| Crystal | Case | Method | Remark | Result |
|---|---|---|---|---|
| amorphous GeSe2 | reaction Ge-Se + H2O → Ge-OH + H-Se of one molecule with one Ge-Se bond, at one 2.34 Å bond picked for a low transition state, with the attacked Ge bonded to 4 Se, and the leaving Se to 2 Ge at an angle of 103° to the bond | r2SCAN+rVV10 | a learned potential made the glass | ZPVE contribution to the reactant-complex energy (w.r.t. the infinitely separated molecule and glass) 0.08 eV; ZPE-corrected minus uncorrected reaction energy (both measured from the free gas and the empty glass) -0.02 eV |
| silicon-rich amorphous SiN:H containing 13 at.% hydrogen (modeled as Si52N56H16) | reaction Si-N + HCl → Si-Cl + H-N of one molecule with one Si-N bond, local geometry of one bond chosen for a low-lying saddle point: length 1.76 Å, target Si attached to 3 N and 1 Si, departing N attached to 3 Si at 106° and 117° relative to the bond | r2SCAN+rVV10 | the glass is a bond-switching model | ZPVE contribution to the reactant-complex energy (w.r.t. the infinitely separated molecule and glass) 0.05 eV |
| hydrogenated amorphous silicon carbide (SiC:H) with 42% H (modelled as Si40C44H60) | reaction Si-C + HBr → Si-Br + H-C of one molecule with one Si-C bond, at one 1.88 Å bond picked as typical, with the attacked Si bonded to 4 C, and the leaving C to 2 H and 2 Si at angles of 107°, 108° and 111° to the bond | r2SCAN+rVV10 | the glass is a bond-switching model | ZPVE contribution to the reactant-complex energy (w.r.t. the infinitely separated molecule and glass) 0.05 eV; ZPE-corrected minus uncorrected reaction energy (both measured from the free gas and the empty glass) 0.20 eV |
| glassy GeS2 | reaction S-S + HCl → S-Cl + H-S of one molecule with one S-S bond, at one 2.06 Å bond picked for a low transition state, with the attacked S bonded to 1 S and 1 Ge, and the leaving S to 2 S at an angle of 107° to the bond | r2SCAN+rVV10 | a learned potential made the glass | ZPVE contribution to the reactant-complex energy (w.r.t. the infinitely separated molecule and glass) 0.04 eV; ZPE-corrected minus uncorrected reaction energy (both measured from the free gas and the empty glass) 0.07 eV |